DFT results

We ran DFT-r2SCAN on trigonal lithium neptunium nitride Li₂NpN₂ in P-3m1 and found that its electron effective mass is 2.40 m_0.
We ran r2SCAN+U on monoclinic CoMnO₈P₂ in P2₁/m and found that its electron effective mass is 2.70 m_0.
When Sr3PtGa10O20 in C2/m is calculated with DFT-r2SCAN, the electron effective mass is 0.37 m_0.
We ran DFT-r2SCAN on monoclinic C₂O₄Tl₂ in P2₁/c and found that its electron effective mass is 1.90 m_0.
When trigonal strontium nickel oxide Sr₄Ni₃O₉ in P321 is calculated with r2SCAN+U, the electron effective mass is 7.70 m_0.
When triclinic C₁₄H₃₂B₂CoO₁₈ in P-1 is calculated with r2SCAN+rVV10, the electron effective mass is 24.00 m_0.
We ran DFT-r2SCAN on rhombohedral B₆P in R-3m and found that its electron effective mass is 0.37 m_0.
When monoclinic barium gadolinium copper sulfide Ba₂GdCu₅S₆ in C2/m is calculated with DFT-r2SCAN, the electron effective mass is 0.81 m_0.
We ran r2SCAN+U on orthorhombic strontium calcium chromium fluoride SrCaCrF₇ in Pnma and found that its electron effective mass is 9.40 m_0.
We ran r2SCAN+rVV10 on monoclinic C₄H₁₀Cl₂N₆O₄Zn in P2₁/c and found that its electron effective mass is 3.50 m_0.
When rhombohedral HITeZr in R3m is calculated with r2SCAN+rVV10, the electron effective mass is 0.71 m_0.
We ran r2SCAN+rVV10 on orthorhombic F₃Sb in Imm2 and found that its electron effective mass is 1.70 m_0.
We ran DFT-r2SCAN on kuznetsovite (AsClHg₃O₄) and found that its electron effective mass is 0.82 m_0.
When rhombohedral lithium indium rhodium oxide Li₄In₃RhO₈ in R-3m is calculated with DFT-r2SCAN, the electron effective mass is 1.30 m_0.
When orthorhombic cesium titanium oxide Cs₂TiO₃ in Cmcm is calculated with DFT-r2SCAN, the electron effective mass is 1.50 m_0.
We ran r2SCAN+rVV10 on Tl6SnBr8 in R-3 and found that its electron effective mass is 0.83 m_0.
We ran r2SCAN+rVV10 on rhombohedral gallium tin antimonide GaSn₄Sb₅ in R3m and found that its electron effective mass is 0.51 m_0.
When tetragonal calcium magnesium zinc oxide CaMgZn₂O₄ in I-42m is calculated with DFT-r2SCAN, the electron effective mass is 0.32 m_0.
We ran DFT-r2SCAN on rhombohedral FIN₂Sr₄ in R-3m and found that its electron effective mass is 0.38 m_0.
When orthorhombic NSbSr₄Te in Cmcm is calculated with r2SCAN+rVV10, the electron effective mass is 0.33 m_0.
We ran r2SCAN+rVV10 on monoclinic AgFO₂Te in P2₁/m and found that its electron effective mass is 0.65 m_0.
We ran DFT-r2SCAN on LiBe2PH2 in P21/m and found that its electron effective mass is 0.72 m_0.
We ran DFT-r2SCAN on monoclinic rubidium copper thorium sulfide Rb₂Cu₂ThS₄ in C2/m and found that its electron effective mass is 1.00 m_0.
When xanthoconite (Ag₃AsS₃) is calculated with DFT-r2SCAN, the electron effective mass is 1.50 m_0.
We ran DFT-r2SCAN on tetragonal As₄F₁₃Rb in I-4 and found that its electron effective mass is 2.70 m_0.
When trigonal cesium mercury chloride CsHgCl₃ in P3₂ is calculated with r2SCAN+rVV10, the electron effective mass is 0.46 m_0.
When triclinic C₁₆H₁₉NO₂S in P-1 is calculated with r2SCAN+rVV10, the electron effective mass is 16.00 m_0.
When monoclinic AuCsSe₃Si in C2/m is calculated with r2SCAN+rVV10, the electron effective mass is 0.49 m_0.
We ran DFT-r2SCAN on cubic lithium manganese hydride Li₄MnH₆ in Im-3m and found that its electron effective mass is 7.10 m_0.
When tetragonal Cl₂F₄PdRb₂ in I4/mmm is calculated with DFT-r2SCAN, the electron effective mass is 0.76 m_0.
When trigonal H₂O₆P₂Ti in P-3 is calculated with r2SCAN+U+rVV10, the electron effective mass is 4.70 m_0.
When triclinic C₁₃H₁₅NO in P-1 is calculated with r2SCAN+rVV10, the electron effective mass is 3.40 m_0.